Simulation summary

| compound | space group | system | theory | remark | result |
|---|---|---|---|---|---|
| CsCl-type RhIn | Pm-3m | uniaxial strain ∥ [111]: +1% | PBEsol+DMFT | - | largest lasting moment of a d shell in the paramagnet 0.094 μB; largest instantaneous moment of a d shell 1.144 μB; mass enhancement of the quasiparticles 1.147 |
| TiCoSi | Pnma | at 8 GPa | PBEsol+DMFT | - | largest lasting moment of a d shell in the paramagnet 0.134 μB; largest instantaneous moment of a d shell 1.615 μB; mass enhancement of the quasiparticles 1.238 |
| ruthenium boride (Ru2B3) | P63/mmc | under +3.38% shear between [11-20] and [0001] | PBEsol+DMFT | - | largest lasting moment of a d shell in the paramagnet 0.060 μB; largest instantaneous moment of a d shell 1.512 μB; mass enhancement of the quasiparticles 1.114 |
| intermetallic WCoCu | I4mm | with the lattice vectors of WRuCu | PBEsol+DMFT | - | largest lasting moment of a d shell in the paramagnet 0.304 μB; largest instantaneous moment of a d shell 1.502 μB; mass enhancement of the quasiparticles 1.200 |
| Mo2V2FeCoGa2 | P-4m2 | with the lattice vectors of Mo2Mn2FeCoGa2 | PBEsol+DMFT | - | largest lasting moment of a d shell in the paramagnet 0.954 μB; largest instantaneous moment of a d shell 2.019 μB; mass enhancement of the quasiparticles 1.672 |
| vanadium titanium tungsten sulfide (V2TiWS8) | Pmm2 | - | PBEsol+DMFT | - | largest lasting moment of a d shell in the paramagnet 0.682 μB; largest instantaneous moment of a d shell 1.839 μB; mass enhancement of the quasiparticles 1.509 |
| TaRh2 | Immm | on the lattice of TaPt2 | PBEsol+DMFT | - | largest lasting moment of a d shell in the paramagnet 0.100 μB; largest instantaneous moment of a d shell 1.264 μB; mass enhancement of the quasiparticles 1.141 |
| intermetallic Co2NiIn3 | I4/mmm | I4/mmm site ordering, fraction of unlike pairs = 67% | PBEsol+DMFT | - | largest lasting moment of a d shell in the paramagnet 0.474 μB; largest instantaneous moment of a d shell 1.414 μB; mass enhancement of the quasiparticles 1.767 |
| intermetallic BaSrRhSn | R3m | - | PBEsol+DMFT | - | largest lasting moment of a d shell in the paramagnet 0.089 μB; largest instantaneous moment of a d shell 1.050 μB; mass enhancement of the quasiparticles 1.056 |
| intermetallic Mn2PtPdNi2 | P4/mmm | - | PBEsol+DMFT | - | largest lasting moment of a d shell in the paramagnet 3.787 μB; largest instantaneous moment of a d shell 3.898 μB |
| intermetallic Hf5WCo4 | P4/mmm | - | PBEsol+DMFT | - | largest lasting moment of a d shell in the paramagnet 0.537 μB; largest instantaneous moment of a d shell 1.496 μB; mass enhancement of the quasiparticles 1.636 |
| intermetallic TiMnFe4 | F-43m | under +3.38% shear between [001] and [110] | PBEsol+DMFT | - | largest lasting moment of a d shell in the paramagnet 3.296 μB; largest instantaneous moment of a d shell 3.520 μB |
| MnS2 | P-3m1 | +3.6% biaxial strain in the (0001) plane, other dimensions held | PBEsol+DMFT | - | largest lasting moment of a d shell in the paramagnet 2.983 μB; largest instantaneous moment of a d shell 3.244 μB |
| iron telluride (Fe2Te) | Cmcm | with the lattice vectors of Ni2Te | PBEsol+DMFT | - | largest lasting moment of a d shell in the paramagnet 0.608 μB; largest instantaneous moment of a d shell 1.961 μB; mass enhancement of the quasiparticles 1.817 |
| intermetallic Mn2Rh5Cu | I4/mmm | - | PBEsol+DMFT | not the ground state | largest lasting moment of a d shell in the paramagnet 3.309 μB; largest instantaneous moment of a d shell 3.552 μB |
| intermetallic NbAu2 | Immm | - | PBEsol+DMFT | - | largest lasting moment of a d shell in the paramagnet 0.151 μB; largest instantaneous moment of a d shell 1.770 μB; mass enhancement of the quasiparticles 1.130 |